We ran ωB97M-V/SMD//B3LYP-D4 on the breaking of the Zr-O bond in a cluster model of ZrO2, Zr(OH)3-OZr(OH)3, on reaction with HF2⁻ in the aqueous phase (with 3 extra explicit water molecules and 1 M etchant, route where the new group first attaches to the metal) (remark: this method missed its lab check; the change with temperature is unreliable; the metal has fewer neighbors than in many solids, so may react far more easily than its film; the metal may hold too few waters; ωB97M-V's barriers on metals are below measured ones; forms with a further bridge, which can be much lower, were left out) and found that its Gibbs free energy barrier at 80 °C (largest rise from the reactants or any preceding minimum) is 51.5 kJ mol⁻¹ and its log10 of the per-bond transition state theory rate in s⁻¹ at 80 °C in 1 M etchant is 5.3.

We ran ωB97M-V/SMD//B3LYP-D4 on Si-C cleavage by OH⁻(aq) in Si(OH)2F-CH2SiH3 (cluster model for SiC or SiCO) (microsolvated by 3 extra waters, 1 mol/L etchant, associative route) (remark: this method missed its lab check; the change with temperature is unreliable) and found that its Gibbs free energy barrier at 80 °C (largest rise from the reactants or any preceding minimum) is 115.9 kJ mol⁻¹ and its log10 of the per-bond transition state theory rate in s⁻¹ at 80 °C in 1 M etchant is -4.3.

When the breaking of the Si-O bond in SiF3-OB(OH)3⁻ (a model cluster for borosilicate glass) by OH⁻ in aqueous solution (microsolvated by 3 extra waters, 1 mol/L etchant, associative route) is calculated with ωB97M-V/SMD//B3LYP-D4 (remark: this method missed its lab check; the change with temperature is unreliable; continuum solvation is poor at so high a charge), the Gibbs free energy barrier at 80 °C (largest rise from the reactants or any preceding minimum) is 63.0 kJ mol⁻¹ and the log10 of the per-bond transition state theory rate in s⁻¹ at 80 °C in 1 M etchant is 3.5.

When Si–C bond cleavage by aqueous F⁻ in the low-k organosilicate cluster model Si(OH)F2-CH3 (microsolvated by 3 extra waters, 1 mol/L etchant, associative route) is calculated with ωB97M-V/SMD//B3LYP-D4 (remark: this method missed its lab check; the change with temperature is unreliable), the Gibbs free energy barrier at 80 °C (largest rise from the reactants or any preceding minimum) is 163.8 kJ mol⁻¹ and the log10 of the per-bond transition state theory rate in s⁻¹ at 80 °C in 1 M etchant is -11.4.

We ran ωB97M-V/SMD//B3LYP-D4 on Si–Si bond scission by OH⁻ in water for the silicon model cluster Si(SiH3)2(OH)–SiH3 (microsolvated by 3 extra waters, 1 mol/L etchant, associative route) (remark: this method missed its lab check; the change with temperature is unreliable) and found that its Gibbs free energy barrier at 80 °C (largest rise from the reactants or any preceding minimum) is 50.5 kJ mol⁻¹ and its log10 of the per-bond transition state theory rate in s⁻¹ at 80 °C in 1 M etchant is 5.4.

We ran ωB97M-V/SMD//B3LYP-D4 on the aqueous cleavage of the Si-O bond of Si(OH)2-O in the ring Si(OH)2O(SiH2O)4 (a cluster model of SiO2) by HF with H3O⁺ (3 further explicit waters, etchant at 1 mol/L, its parts already together, associative path) (remark: this method missed its lab check; the change with temperature is unreliable) and found that its Gibbs free energy barrier at 80 °C (largest rise from the reactants or any preceding minimum) is 73.6 kJ mol⁻¹ and its log10 of the reaction rate per bond in 1/s from the Eyring equation at 80 °C with the preassociated etchant complex at 1 M is 2.0.

When the breaking of the Si-O bond in Si(OH)3-OB(OH)3⁻ (a model cluster for borosilicate glass) by HF2⁻ in aqueous solution (microsolvated by 3 extra waters, 1 mol/L etchant, associative route) is calculated with ωB97M-V/SMD//B3LYP-D4 (remark: this method missed its lab check; the change with temperature is unreliable; continuum solvation is poor at so high a charge), the Gibbs free energy barrier at 80 °C (largest rise from the reactants or any preceding minimum) is 67.7 kJ mol⁻¹ and the log10 of the per-bond transition state theory rate in s⁻¹ at 80 °C in 1 M etchant is 2.9.

When Si–O bond cleavage in Si(OH)3-OSiF3 (a cluster model of SiO2) by F⁻ in aqueous solution (microsolvated by 3 extra waters, 1 mol/L etchant, associative route) is calculated with ωB97M-V/SMD//B3LYP-D4 (remark: this method missed its lab check; the change with temperature is unreliable), the Gibbs free energy barrier at 80 °C (largest rise from the reactants or any preceding minimum) is 36.6 kJ mol⁻¹ and the log10 of the per-bond transition state theory rate in s⁻¹ at 80 °C in 1 M etchant is 7.5.

When the aqueous cleavage of the Mo-O bond of MoO2(OH)-OMoO2OH (a cluster model of MoO3) by OH⁻ (3 further explicit waters, etchant at 1 mol/L, hydrolysis) is calculated with ωB97M-V/SMD//B3LYP-D4 (remark: this method missed its lab check; the change with temperature is unreliable; the metal has fewer neighbors than in many solids, so may react far more easily than its film; the metal may hold too few waters; ωB97M-V's barriers on metals are below measured ones; forms with a further bridge, which can be much lower, were left out), the Gibbs free energy barrier at 80 °C (largest rise from the reactants or any preceding minimum) is 24.1 kJ mol⁻¹ and the log10 of the per-bond transition state theory rate in s⁻¹ at 80 °C in 1 M etchant is 9.3.

When the Ge–Si bond-breaking reaction of water with Ge(SiH3)(OH)2-SiH3 (a cluster mimicking SiGe) promoted by F⁻(aq) (microsolvated by 3 extra waters, 1 mol/L etchant, associative route) is calculated with ωB97M-V/SMD//B3LYP-D4 (remark: this method missed its lab check; the change with temperature is unreliable; ωB97M-V's barriers for Ge and SiGe are far above those from measured etch rates), the Gibbs free energy barrier at 80 °C (largest rise from the reactants or any preceding minimum) is 145.0 kJ mol⁻¹ and the log10 of the per-bond transition state theory rate in s⁻¹ at 80 °C in 1 M etchant is -8.6.

We ran ωB97M-V/SMD//B3LYP-D4 on the aqueous cleavage of the Si-C bond of Si(OH)2F-CH2SiH3 (a cluster model of SiC or SiCO) by HF2⁻ (3 further explicit waters, etchant at 1 mol/L, associative path) (remark: this method missed its lab check; the change with temperature is unreliable) and found that its Gibbs free energy barrier at 80 °C (largest rise from the reactants or any preceding minimum) is 145.0 kJ mol⁻¹ and its log10 of the per-bond transition state theory rate in s⁻¹ at 80 °C in 1 M etchant is -8.6.

We ran ωB97M-V/SMD//B3LYP-D4 on the cleavage of the Si–Cl bond in SiH(SiH3)2–Cl (a cluster model of halogen-etched silicon) by HF in aqueous solution (microsolvated by 3 extra waters, 1 mol/L etchant, associative route) (remark: this method missed its lab check; the change with temperature is unreliable) and found that its Gibbs free energy barrier at 80 °C (largest rise from the reactants or any preceding minimum) is 41.9 kJ mol⁻¹ and its log10 of the per-bond transition state theory rate in s⁻¹ at 80 °C in 1 M etchant is 6.7.

When the aqueous oxidation of the In-N bond of In(OH)2(H2O)-NH2 (a cluster model of InN) by Br2 (3 further explicit waters, etchant at 1 mol/L, multistep oxidation) is calculated with ωB97M-V/SMD//B3LYP-D4 (remark: this method missed its lab check; the change with temperature is unreliable; rough, as its top isn't a saddle; the metal has fewer neighbors than in many solids, so may react far more easily than its film; the metal may hold too few waters; ωB97M-V's barriers on metals are below measured ones), the Gibbs free energy barrier at 80 °C (largest rise from the reactants or any preceding minimum) is 77.7 kJ mol⁻¹ and the log10 of the per-bond transition state theory rate in s⁻¹ at 80 °C in 1 M etchant is 1.4.

When the breaking of the In-Sb bond in a cluster model of InSb, InCl2(H2O)-SbH2, on reaction with HF in the aqueous phase (with 3 extra explicit water molecules and 1 M etchant, route where the new group first attaches to the metal) is calculated with ωB97M-V/SMD//B3LYP-D4 (remark: this method missed its lab check; the change with temperature is unreliable; the metal has fewer neighbors than in many solids, so may react far more easily than its film; the metal may hold too few waters; ωB97M-V's barriers on metals are below measured ones), the Gibbs free energy barrier at 80 °C (largest rise from the reactants or any preceding minimum) is 110.8 kJ mol⁻¹ and the log10 of the per-bond transition state theory rate in s⁻¹ at 80 °C in 1 M etchant is -3.5.

When the aqueous Si–Ge oxidation reaction between H2O2 and the SiH2(GeH3)–GeH3 molecular cluster model of SiGe (microsolvated by 3 additional H2O, c(etchant) = 1 mol/L, oxidation in multiple steps) is calculated with ωB97M-V/SMD//B3LYP-D4 (remark: this method missed its lab check; the change with temperature is unreliable; ωB97M-V's barriers for Ge and SiGe are far above those from measured etch rates), the Gibbs free energy barrier at 80 °C (largest rise from the reactants or any preceding minimum) is 139.2 kJ mol⁻¹ and the log10 of the per-bond transition state theory rate in s⁻¹ at 80 °C in 1 M etchant is -7.7.

When the breaking of the Si-O bond in a cluster model of SiO2, Si(OH)3-OSiH3, on reaction with HF in the aqueous phase (microsolvated by 6 extra waters, 1 mol/L etchant, associative route) is calculated with ωB97M-V/SMD//B3LYP-D4 (remark: this method missed its lab check; the change with temperature is unreliable), the Gibbs free energy barrier at 80 °C (largest rise from the reactants or any preceding minimum) is 68.4 kJ mol⁻¹ and the log10 of the per-bond transition state theory rate in s⁻¹ at 80 °C in 1 M etchant is 2.8.

We ran ωB97M-V/SMD//B3LYP-D4 on Ga–N bond cleavage in Ga(OH)2(H2O)-NHGa(OH)2(H2O) (GaN cluster model) by HO2⁻ in aqueous solution with the anion's O–O bond left intact (with 3 extra explicit water molecules and 1 M etchant, route where the new group first attaches to the metal) (remark: this method missed its lab check; the change with temperature is unreliable; the metal has fewer neighbors than in many solids, so may react far more easily than its film; the metal may hold too few waters; ωB97M-V's barriers on metals are below measured ones; forms with a further bridge, which can be much lower, were left out) and found that its Gibbs free energy barrier at 80 °C (largest rise from the reactants or any preceding minimum) is 72.0 kJ mol⁻¹ and its log10 of the per-bond transition state theory rate in s⁻¹ at 80 °C in 1 M etchant is 2.2.

When the aqueous oxidation of the Si-Si bond of Si(OH)-Si across the dimer of a nine-atom cage cut from Si(100) and capped with H (a cluster model of silicon) by peracetic acid (microsolvated by 3 additional H2O, c(etchant) = 1 mol/L, oxidation in multiple steps) is calculated with ωB97M-V/SMD//B3LYP-D4 (remark: this method missed its lab check; the change with temperature is unreliable), the Gibbs free energy barrier at 80 °C (largest rise from the reactants or any preceding minimum) is 89.3 kJ mol⁻¹ and the log10 of the per-bond transition state theory rate in s⁻¹ at 80 °C in 1 M etchant is -0.3.

When Ge–H bond oxidation in Ge(GeH3)2F-H (germanium cluster model) by aqueous H2O2 (microsolvated by 3 additional H2O, c(etchant) = 1 mol/L, oxidation in multiple steps) is calculated with ωB97M-V/SMD//B3LYP-D4 (remark: this method missed its lab check; the change with temperature is unreliable; probably too high, as this functional overestimates saddles with a long O-O bond; ωB97M-V's barriers for Ge and SiGe are far above those from measured etch rates), the Gibbs free energy barrier at 80 °C (largest rise from the reactants or any preceding minimum) is 154.7 kJ mol⁻¹ and the log10 of the per-bond transition state theory rate in s⁻¹ at 80 °C in 1 M etchant is -10.0.

When the aqueous cleavage of the Si-N bond of Si(OH)3-NH2 (a cluster model of silicon nitride) by acid hydrolysis with H3O⁺ (6 further explicit waters, etchant at 1 mol/L, associative path) is calculated with ωB97M-V/SMD//B3LYP-D4 (remark: this method missed its lab check; the change with temperature is unreliable; ωB97M-V's Si-N barriers are far below those from measured etch rates), the Gibbs free energy barrier at 80 °C (largest rise from the reactants or any preceding minimum) is 25.3 kJ mol⁻¹, the log10 of the per-bond transition state theory rate in s⁻¹ at 80 °C in 1 M etchant is 9.1, the Gibbs free energy barrier at 160 °C (largest rise from the reactants or any preceding minimum) is 34.2 kJ mol⁻¹ and the log10 of the per-bond transition state theory rate in s⁻¹ at 160 °C in 1 M etchant is 8.8.

We ran ωB97M-V/SMD//B3LYP-D4 on water-induced Si–Ge bond scission in aqueous SiHF2-GeH3 (a molecular model of SiGe) (+3 explicit H2O, pure H2O, associative) (remark: this method missed its lab check; the change with temperature is unreliable; ωB97M-V's barriers for Ge and SiGe are far above those from measured etch rates) and found that its Gibbs free energy barrier at 80 °C (largest rise from the reactants or any preceding minimum) is 71.0 kJ mol⁻¹, its common logarithm of the transition-state theory (TST) rate per bond per second in pure water at 80 °C is 2.4, its Gibbs free energy barrier at 160 °C (largest rise from the reactants or any preceding minimum) is 82.7 kJ mol⁻¹ and its common logarithm of the transition-state theory (TST) rate per bond per second in pure water at 160 °C is 3.0.

When the breaking of the Si-O bond in a cluster model of SiO2, Si(OH)F2-OSiH3, on reaction with H2F3⁻ in the aqueous phase (microsolvated by 3 extra waters, 1 mol/L etchant, associative route) is calculated with ωB97M-V/SMD//B3LYP-D4 (remark: this method missed its lab check; the change with temperature is unreliable), the Gibbs free energy barrier at 80 °C (largest rise from the reactants or any preceding minimum) is 35.8 kJ mol⁻¹ and the log10 of the per-bond transition state theory rate in s⁻¹ at 80 °C in 1 M etchant is 7.6.

When the breaking of the Zr-O bond by HCl(aq) in zirconium silicate modeled as the cluster Zr(OH)3-OSi(OH)3 (explicit solvation by 3 extra waters, 1 molar etchant in preassociated form, bond from metal to entering group formed first) is calculated with ωB97M-V/SMD//B3LYP-D4 (remark: this method missed its lab check; the change with temperature is unreliable; the vibrations don't confirm a saddle; the metal has fewer neighbors than in many solids, so may react far more easily than its film; the metal may hold too few waters; ωB97M-V's barriers on metals are below measured ones; forms with a further bridge, which can be much lower, were left out), the Gibbs free energy barrier at 80 °C (largest rise from the reactants or any preceding minimum) is 72.3 kJ mol⁻¹ and the log10 of the reaction rate per bond in 1/s from the Eyring equation at 80 °C with the preassociated etchant complex at 1 M is 2.2.

We ran ωB97M-V/SMD//B3LYP-D4 on the aqueous oxidation of the Si-Si bond of SiF-Si at a corner of a ten-atom cage cut from silicon and capped with H, as on a (111) face (a cluster model of silicon) by H2O2 (3 further explicit waters, etchant at 1 mol/L, multistep oxidation) (remark: this method missed its lab check; the change with temperature is unreliable) and found that its Gibbs free energy barrier at 80 °C (largest rise from the reactants or any preceding minimum) is 99.1 kJ mol⁻¹ and its log10 of the per-bond transition state theory rate in s⁻¹ at 80 °C in 1 M etchant is -1.8.